Task: estimate the r²SCAN+SOC result for Cu3Ir4Si2 (space group P-3m1, #164).
Answer: enthalpy of formation -0.27 eV atom⁻¹